CCSD(T)//ωB97X-D3(BJ) predicts that the gas-phase dissociative ionization e⁻ + GaHF → GaF + H⁺ + 2 e⁻ (remark: not checked against measurements) has a thermochemical threshold at 0 K of 14.41 eV.
r2SCAN-D4//ωB97X-D3(BJ) predicts that the gas-phase dissociative ionization e⁻ + SnMeEt → SnEt + CH3⁺ + 2 e⁻ (remark: not checked against measurements) has a thermochemical threshold at 0 K of 12.32 eV.
r2SCAN-D4//ωB97X-D3(BJ) gives the gas-phase dissociative electron attachment e⁻ + GeMe(NH2) → Ge(NH2) + CH3⁻ (remark: not checked against measurements) a thermochemical threshold at 0 K of 2.67 eV.
r2SCAN-D4//ωB97X-D3(BJ) predicts that the gas-phase ion-pair formation e⁻ + SiH3(iPr) → SiH3⁻ + iPr⁺ + e⁻ (remark: not checked against measurements) has a thermochemical threshold at 0 K of 9.20 eV.
r2SCAN-D4//ωB97X-D3(BJ) gives the Ni(CO)2⁺ + N2 + 2e⁻ channel in electron ionization of gas-phase Ni(CO)2(N2) (remark: not checked against measurements; the double hybrid and the other functionals disagree) a thermochemical threshold at 0 K of 9.19 eV.
ωB97M-V//ωB97X-D3(BJ) predicts that the process WF2(g) + e⁻ → WF(g) + F⁺(g) + 2e⁻ (remark: not checked against measurements; a ground state's spin is unsure) has a thermochemical threshold at 0 K of 24.04 eV.
CCSD(T)//ωB97X-D3(BJ) gives the gas-phase dissociative electron attachment e⁻ + Ga(allyl)Me → Ga(allyl)⁻ (rearranged) + CH3 (remark: not checked against measurements) a thermochemical threshold at 0 K of 1.17 eV.
B2GP-PLYP-D3(BJ)//ωB97X-D3(BJ) gives the gas-phase DEA reaction e⁻ + CrCl → Cr + Cl⁻ (remark: not checked against measurements) a thermochemical threshold at 0 K of 0.33 eV.
ωB97M-V//ωB97X-D3(BJ) gives the gas-phase dissociative ionization e⁻ + AlH2(OiPr) → AlH2⁺ + OiPr + 2 e⁻ (remark: not checked against measurements) a thermochemical threshold at 0 K of 12.01 eV.
PBE0-D3(BJ)//ωB97X-D3(BJ) gives the gas-phase dissociative ionization e⁻ + GaCl3(NCMe) → GaCl3 + MeCN⁺ + 2 e⁻ (NCMe: acetonitrile) (remark: not checked against measurements) a thermochemical threshold at 0 K of 12.69 eV.
r2SCAN-D4//ωB97X-D3(BJ) gives the gas-phase ion-pair formation e⁻ + nacnac → CH3NC(CH3)CHCCH3⁻ + NMe⁺ (rearranged) + e⁻ (parent molecule: the neutral radical of the N,N'-dimethyl-2,4-pentanediiminato ligand) (remark: not checked against measurements) a thermochemical threshold at 0 K of 10.54 eV.
ωB97M-V//ωB97X-D3(BJ) gives the electron-induced heterolysis Ir(PF3)2 → Ir(PF3)⁺ + PF3⁻ in the gas phase (remark: not checked against measurements; includes a large, rough spin-orbit shift) a thermochemical threshold at 0 K of 9.91 eV.
B2GP-PLYP-D3(BJ)//ωB97X-D3(BJ) predicts that the reaction SiHI2(g) + e⁻ → SiI2(g) + H⁻(g) (remark: not checked against measurements) has a thermochemical threshold at 0 K of 1.58 eV.
CCSD(T)//ωB97X-D3(BJ) gives the gas-phase dissociative ionization e⁻ + SnH2Ph → SnH2 + Ph⁺ + 2 e⁻ (remark: not checked against measurements) a thermochemical threshold at 0 K of 10.43 eV.
CCSD(T)//ωB97X-D3(BJ) predicts that the gas-phase dissociative electron attachment e⁻ + SiI(NMe2) → SiI + NMe2⁻ (remark: not checked against measurements) has a thermochemical threshold at 0 K of 3.43 eV.
ωB97M-V//ωB97X-D3(BJ) predicts that the gas-phase dissociative ionization e⁻ + InBr3(PMe3) → InBr2(PMe3)⁺ + Br + 2 e⁻ (remark: not checked against measurements) has a thermochemical threshold at 0 K of 9.68 eV.